Calculated properties

Calculations on tetragonal IrRh3Y2Si4 (space group P-4m2) with r2SCAN yield a reflectance (450 nm) of 40 %, a reflectance (550 nm) of 52 %, a reflectance (633 nm) of 55 % and a reflectance (650 nm) of 56 %.

Calculations on cubic NbRhBa2O6 (space group Fm-3m) with r2SCAN yield a bulk over shear modulus of 1.78, a longitudinal sound speed of 6.59 km/s, a transverse sound speed of 3.74 km/s, a mean sound speed of 4.15 km/s, a Debye temperature of 522 K and a minimum lattice thermal conductivity of 1.4 W/(m K).

With HSE06, we obtain for triclinic C10H11CdNO8 (space group P-1) a computed least direct gap of 3.78 eV and a computed band gap with spin-orbit coupling of 3.77 eV.

With r2SCAN+rVV10, we obtain for trigonal Yb3P2S8 (space group P-3m1) a resistivity times mean free path along worst axis of 194 ×10⁻¹⁶ Ω m².